| Compound | System | Method | Remark | Vbi at D = 0 (top electron barrier minus bottom) [V] |
|---|---|---|---|---|
| shorted metal-ferroelectric-metal structure of Pca2_1 ZrO2(111) with Ru(0001) as top and bottom electrodes | 6 cation planes thick, hcp Ru strained to fit the film, abrupt single-domain model, polarization counted from cubic fluorite, with 1/2 O removed and 1/2 F added for each outermost cation at its top interface | r2SCAN+rVV10 | not checked against measurements; such voltages were far off in lab checks, mostly with the wrong sign | -0.14 |
| shorted capacitor of wurtzite Al0.67Sc0.33N (0001) on Al(111) and under Ru(0001) | 8 cation planes thick, ordered alloy with zigzag chains of the rarer cation, fcc Al and hcp Ru strained to fit the film, abrupt single-domain model | TASK on r2SCAN+rVV10 geometries | not checked against measurements; an electrode reconstructed; such voltages were far off in lab checks, mostly with the wrong sign | 0.54 |
| shorted metal-ferroelectric-metal structure of Pca2_1 Hf0.5Zr0.5O2(001) with Mo(110) as top and bottom electrodes | 8 cation planes thick, ordered alloy, bcc Mo strained to fit the film, abrupt single-domain model, polarization counted from cubic fluorite, with Mo in place of all the outermost cations and 1 O added for each outermost cation at its top interface | LDA on r2SCAN+rVV10 geometries | not checked against measurements; sensitive to spin; such voltages were far off in lab checks, mostly with the wrong sign | 0.96 |
| shorted capacitor of wurtzite Al0.67Sc0.33N (0001) on Pt(111) and under Ti(0001) | 8 cation planes thick, ordered alloy with zigzag chains of the rarer cation, fcc Pt and hcp Ti strained to fit the film, single domain | r2SCAN+rVV10 | not checked against measurements; an electrode reconstructed; an interface reacted; such voltages were far off in lab checks, mostly with the wrong sign | -0.88 |
| short-circuited TiN(111)/Hf0.5Zr0.5O2(001)/TiN(111) capacitor with a polar Pca2_1 film and Ti-terminated electrodes | 8 cation planes thick, ordered alloy, rock-salt TiN strained to fit the film, abrupt single-domain model, polarization counted from cubic fluorite, with Ta in place of the metal of the electrode's first plane at its top interface | TASK on r2SCAN+rVV10 geometries | not checked against measurements; such voltages were far off in lab checks, mostly with the wrong sign | 0.59 |
| polar Pca2_1 Hf0.5Zr0.5O2(001) slab between two RuAl(110) electrodes held at the same potential | 8 cation planes thick, ordered alloy, CsCl-type RuAl strained to fit the film, abrupt single-domain model, polarization counted from cubic fluorite, with 1 O added for each outermost cation at its top interface | PBEsol on r2SCAN+rVV10 geometries | not checked against measurements; an electrode reconstructed; such voltages were far off in lab checks, mostly with the wrong sign | -0.06 |
| short-circuited RuO2(100)/Hf0.5Zr0.5O2(001)/RuO2(100) capacitor with a polar Pca2_1 film and O-terminated electrodes | 8 cation planes thick, ordered alloy, rutile RuO2 strained to fit the film, abrupt single-domain model, polarization counted from cubic fluorite, with 1/2 O added for each outermost cation at its top interface | r2SCAN+rVV10 | not checked against measurements; sensitive to spin; such voltages were far off in lab checks, mostly with the wrong sign | 1.46 |
| a shorted capacitor of polar (Pca21) Hf0.5Zr0.5O2 (001) between W(110) electrodes | 8 cation planes thick, ordered alloy, bcc W strained to fit the film, abrupt single-domain model, polarization counted from cubic fluorite, with Sr in place of all the outermost cations and 1 O removed for each outermost cation at its top interface | PBEsol on r2SCAN+rVV10 geometries | not checked against measurements; such voltages were far off in lab checks, mostly with the wrong sign | -0.14 |
| a shorted capacitor of wurtzite Al0.67Sc0.33N (0001) between Ti-ended TiN(111) electrodes | 8 cation planes thick, ordered alloy with zigzag chains of the rarer cation, rock-salt TiN strained to fit the film, abrupt single-domain model, with Hf in place of all the outermost cations at its top interface | RPBE on r2SCAN+rVV10 geometries | not checked against measurements; the electrode is strained by up to 5.6%; such voltages were far off in lab checks, mostly with the wrong sign | -0.30 |
| short-circuited TiN(111)/ZrO2(001)/TiN(111) capacitor with a polar Pca2_1 film and Ti-terminated electrodes | 8 cation planes thick, rock-salt TiN strained to fit the film, abrupt single-domain model, polarization counted from cubic fluorite, with 1/2 O removed and 1/2 N added for each outermost cation at its top interface | r2SCAN+rVV10 | not checked against measurements; a band edge is near the Fermi level in r2SCAN+rVV10, so carriers may spill into the film; electrons in the film probably pin an interface's barrier; such voltages were far off in lab checks, mostly with the wrong sign | 0.04 |
| shorted metal-ferroelectric-metal structure of Pca2_1 Hf0.5Zr0.5O2(111) with Ru(0001) as top and bottom electrodes | 6 cation planes thick, ordered alloy, hcp Ru strained to fit the film, abrupt single-domain model, polarization counted from cubic fluorite, with Zr in place of all the outermost cations at its top interface | PBEsol on r2SCAN+rVV10 geometries | not checked against measurements; such voltages were far off in lab checks, mostly with the wrong sign | 0.04 |
| MFM capacitor at 0 V (ferroelectric: Pca21 Hf0.5Zr0.5O2 (111), both electrodes: Rh (111)) | 6 cation planes thick, ordered alloy, fcc Rh strained to fit the film, abrupt single-domain model, polarization counted from cubic fluorite, with 1/2 H added for each outermost cation at its top interface | TASK on r2SCAN+rVV10 geometries | not checked against measurements; such voltages were far off in lab checks, mostly with the wrong sign | 0.04 |
| shorted metal-ferroelectric-metal structure of Pca2_1 HfO2(001) with Mo(110) as top and bottom electrodes | 8 cation planes thick, bcc Mo strained to fit the film, abrupt single-domain model, polarization counted from cubic fluorite, with 1/2 O removed and 1/2 N added for each outermost cation at its top interface | LDA on r2SCAN+rVV10 geometries | not checked against measurements; such voltages were far off in lab checks, mostly with the wrong sign | -0.25 |
| short-circuited Ag(001)/PbZr0.5Ti0.5O3(001)/Ag(001) capacitor with a tetragonal P4mm film | 16 cation planes thick, ending in (Zr,Ti)O2 below and PbO above, ordered alloy, fcc Ag strained to fit the film, single domain | r2SCAN+rVV10 | not checked against measurements; sensitive to the k-mesh; an interface reacted; such voltages were far off in lab checks, mostly with the wrong sign | 0.26 |
| MFM capacitor at 0 V (ferroelectric: Pca21 Hf0.5Zr0.5O2 (111), both electrodes: Pt (111)) | 6 cation planes thick, ordered alloy, fcc Pt strained to fit the film, abrupt single-domain model, polarization counted from cubic fluorite, with W in place of all the outermost cations and 1 O added for each outermost cation at its top interface | RPBE on r2SCAN+rVV10 geometries | not checked against measurements; an electrode reconstructed; sensitive to spin; such voltages were far off in lab checks, mostly with the wrong sign | -0.29 |